First-principles data

compound  symmetry  method  result
hexagonal FeInO3  P63/mmc  r2SCAN+U  EFG Vzz (Fe) -3.66 ×10²¹ V/m²; electric field gradient asymmetry η at the iron nucleus 0.44; EFG Vzz (In) 9.01 ×10²¹ V/m²; electric field gradient asymmetry η at the indium nucleus 0.01; magnitude of CQ(In) 168 MHz; highest-frequency In NQR line 28.0 MHz
monoclinic LiTaO₂F₂  #14  r2SCAN + SOC  valence-band spin-splitting energy 0.00 meV; spin-splitting parameter α of the valence band 0.00 eV Å; spin-orbit-induced spin splitting in the conduction band 0.00 meV; spin-splitting parameter α of the conduction band 0.00 eV Å
tetragonal Rb₂PaMoO₆  #139  DFT-r2SCAN  E_above_hull 93 meV/atom; cohesion energy 5.75 eV/atom; mass per unit volume 6.66 g cm⁻³; formation energy E_f calculated with spin–orbit coupling (SOC) -2.708 eV/atom
orthorhombic IrIn₃F  #65  r2SCAN+rVV10  volume-normalized absorption cross section of a small nanosphere in water (400–700 nm) 15 μm²/μm³; volume-normalized absorption cross section of a small nanosphere in water (700–1350 nm) 32 μm²/μm³
rhombohedral TaP₂Se₆  #146  r2SCAN+rVV10  interband contribution to ε2 at 3 eV 6.8; interband contribution to ε2 at 5 eV 8.1
trigonal Mg₆RhCu₂  #164  DFT-r2SCAN  volume per atom 17.1 Å³ per atom
AgCuF4  P21/c  DFT-HSE06  calculated smallest direct band-gap energy Eg,dir 2.27 eV
hexagonal KZnSeF  #186  DFT-r2SCAN  electron band mass 0.23 m_0